Simulation summary

[r²SCAN] amorphous InGaZnO4 of low density (5.24 g/cm³), O atom (bonded to 3 In; 3.52 Å from the defect) at an O vacancy holding one H (charge -1; as H on metal; the missing O was bonded to 2 In and 1 Zn; nearest metals In at 1.6 Å, In at 1.8 Å, Zn at 2.2 Å, Zn at 2.6 Å and In at 3.4 Å) (remark: such values missed their lab check; a learned potential made the glass; metals trap two of the electrons, and in HSE06 such forms are almost never as stable as charge +1; the sign means little, as η is near 1): C_Q(¹⁷O) = 1.96 MHz, EFG asymmetry parameter η = 0.91